{"compound": "CuAlTeSe", "space_group": "Cc", "system": "(110) surface, ending in Cu over Te and Cu and, on the other side, ending in Te over Al", "method": "DFT (r2SCAN)", "average surface energy of the two slab faces [J/m2]": 0.42, "mean direction-averaged surface stress (tensile positive) [N/m]": 0.4}
{"compound": "Ca4Nb2O9", "space_group": "P21/c", "system": "(001) surface, ending in half a plane of O over CaO, from the bulk band edges", "method": "hybrid DFT (HSE06)", "ionization energy [eV]": 7.65}
{"compound": "(Ti0.75Zr0.25)2S", "space_group": "Pnnm", "system": "statistically disordered mixed crystal", "method": "DFT (r2SCAN)", "volume per atom [Å³ per atom]": 15.7}
{"compound": "BaSiO3", "space_group": "P212121", "system": "Si vacancy", "method": "r2SCAN with HSE06 band edges", "(-1/-2) thermodynamic transition level above the valence band edge [eV]": 3.31, "(-1/-2) thermodynamic transition level below the conduction band edge [eV]": 3.07, "(-2/-4) thermodynamic transition level above the valence band edge [eV]": 4.16, "(-2/-4) thermodynamic transition level below the conduction band edge [eV]": 2.22}
{"compound": "Tl5Se2I", "space_group": "I4/mcm", "system": "(101) facet, half a layer of Tl termination above Se, from the bulk band edges", "method": "hybrid DFT (HSE06)", "electron affinity [eV]": 3.13}
{"compound": "ZnAlON", "space_group": "Pmc21", "system": "lithium-for-zinc substitution", "method": "hybrid DFT (HSE06)", "remark": "further charges may be stable", "(0/-1) thermodynamic transition level above the valence band edge [eV]": 0.97, "(0/-1) thermodynamic transition level below the conduction band edge [eV]": 2.47}
{"compound": "Mg3ZnO4", "space_group": "Cm", "system": "aluminum-for-magnesium substitution, site 2a at 0.25 0 0.92, in the growth that favours it most", "method": "r2SCAN with HSE06 band edges", "E_form (E_F at midgap) [eV]": -0.91}
{"compound": "defect chalcopyrite zinc aluminum selenide", "system": "(110) facet, half a layer of AlSe2 termination above ZnAlSe2, from the bulk band edges", "method": "hybrid DFT (HSE06)", "electron affinity [eV]": 3.91}
{"compound": "PZT 50/50 (Pb2ZrTiO6)", "space_group": "P4mm", "system": "thallium-for-lead substitution", "method": "r2SCAN with HSE06 band edges", "(+1/-1) thermodynamic transition level above the valence band edge [eV]": 0.85, "(+1/-1) thermodynamic transition level below the conduction band edge [eV]": 2.62}
{"compound": "AlB2-type chromium diboride", "space_group": "P6/mmm", "system": "(0001) facet, half a layer of Cr termination above 2 B", "method": "DFT (r2SCAN)", "local magnetic moment of the topmost Cr atoms [μB]": 2.61}
{"compound": "silicon (Si)", "system": "pair made of a boron substitutional and a bismuth substitutional", "method": "hybrid DFT (HSE06)", "remark": "shallow levels aren't counted", "charge state with the lowest formation energy at every E_F in the gap [e]": 0}
{"compound": "CaSb2F8", "space_group": "C2/m", "system": "(20-1) facet, F termination above F, from the bulk band edges", "method": "hybrid DFT (HSE06)", "electron affinity [eV]": 1.16}
{"compound": "AgIn2SbTe2", "space_group": "I-4m2", "system": "(112) facet, InTe termination above AgSb, from the bulk band edges", "method": "r2SCAN+rVV10", "electron affinity [eV]": 4.76}
{"compound": "Ba6In5N", "space_group": "R-3c", "system": "(10-14) facet, Ba termination above Ba and 2 In", "method": "DFT (r2SCAN)", "work function φ [eV]": 2.72}
{"compound": "Ga3AlP4", "space_group": "P-43m", "system": "phosphorus self-interstitial", "method": "r2SCAN with HSE06 band edges", "number of unpaired electrons per defect of charge +1": 0.00, "number of unpaired electrons per defect of charge 0": 1, "number of unpaired electrons per defect of charge -1": 0.00}
{"compound": "zinc telluride (ZnTe)", "system": "interstitial oxygen (O_i) diffusion, doubly negative", "method": "CCSD(T) embedded in RPA+", "remark": "this method missed its lab check", "three-dimensional diffusion barrier [eV]": 1.95}
{"compound": "gadolinium pyrosilicate (Gd2Si2O7)", "space_group": "P21/c", "system": "(10-1) facet, O termination above O, O and O, from the bulk band edges", "method": "hybrid DFT (HSE06)", "ionization energy [eV]": 8.49}
{"compound": "monoclinic HfO2", "space_group": "P21/c", "system": "N on O's site next to S on O's site", "method": "DFT (r2SCAN)", "remark": "the host may rearrange around N_O–S_O(+3); a level of N_O–S_O may be missing", "metastable (+4/+3) thermodynamic transition level above the valence band edge [eV]": 0.52, "metastable (+3/+2) thermodynamic transition level above the valence band edge [eV]": 1.03}
{"compound": "thallium(III) fluoride (TlF3)", "space_group": "Pnma", "system": "(010) facet, F termination above TlF, from the bulk band edges", "method": "DFT (r2SCAN)", "electron affinity [eV]": 8.12}
{"compound": "c-boron nitride", "system": "pair made of a carbon-for-boron substitution and a carbon-for-boron substitution", "method": "hybrid DFT (HSE06)", "remark": "shallow levels aren't counted", "q_max (most positive stable charge) [e]": 2}
{"compound": "Sr3GeO", "space_group": "Pnma", "system": "oxygen on the germanium site", "method": "hybrid DFT (HSE06)", "remark": "further charges may be stable", "(+1/0) thermodynamic transition level above the valence band edge [eV]": 0.30, "(+1/0) thermodynamic transition level below the conduction band edge [eV]": 0.43}
{"compound": "Hf7TiO16", "space_group": "P1", "system": "titanium monovacancy", "method": "hybrid DFT (HSE06)", "(0/-1) thermodynamic transition level above the valence band edge [eV]": 1.80, "(0/-1) thermodynamic transition level below the conduction band edge [eV]": 2.95}
{"compound": "monoclinic zirconia", "system": "lead-for-zirconium substitution, in the growth that favours it most", "method": "r2SCAN with HSE06 band edges", "remark": "further charges may be stable", "E_form (E_F at midgap) [eV]": 1.25}
{"compound": "low quartz (silica)", "system": "pair made of a boron-for-silicon substitution and fluorine at an interstitial site", "method": "DFT (r2SCAN)", "remark": "B_Si–F_i(-2) is lower with its parts further apart; B_Si–F_i can rearrange into a lower defect; F_i can rearrange into a lower defect", "pair binding energy (B_Si^-1 + F_i^-1 -> (B_Si–F_i)^-2, > 0 is attractive) [eV]": -1.52}